Computed values

cubic Mo (Im$\bar{3}$m, No. 229), substitutional-interstitial Mn-O pair (Mn on the Mo site), 108-site supercell, 3.24 Å apart, sharing 2 host neighbours, O beside 4 Mo by r2SCAN -> shortest O-Mo distance 1.94 Å
interstitial O at the (112)[1-10] symmetric tilt grain boundary in C11b MoSi2, 1.22 solute atoms per nm² by r2SCAN -> shortest O-Mo distance 2.07 Å, expansion normal to the boundary, relative to the clean one 0.04 Å